Simulation summary

According to DFT (PBE), a sheet of Lu₃LaTe₁₂ has a formation energy of -0.9 eV/atom.
At the PET-OMAD-S (machine-learned potential) level, Janus PtSSe (remark: doubtful: it includes the strain energy of another functional's geometry) shows a formation energy of -0.4 eV/atom.
According to PET-OMat-S (machine-learned potential), ZnCo2S4 (Fd-3m) has a formation energy of -0.5 eV/atom.
At the revPBE level, TiHfN (Cmmm, no. 65) (remark: doubtful: it includes the strain energy of another functional's geometry) shows a formation energy of -1.3 eV/atom.
According to WC, Ni₂CuI₆ (C2/m, no. 12) (remark: not the ground state; doubtful: it includes the strain energy of another functional's geometry) has a formation energy of -0.3 eV/atom.
At the MACE-MPA-0 (machine-learned potential) level, NbTaN (P31m, no. 157) shows a formation energy of -0.9 eV/atom.
At the PBE+D3(BJ) level, ordered WSe₀.₂₅S₁.₇₅ (R3m, no. 160) shows a formation energy of -0.9 eV/atom.
At the DFT (PBEsol) level, SnGeSi₂O₈ (P1, no. 1) shows a formation energy of -2.2 eV/atom.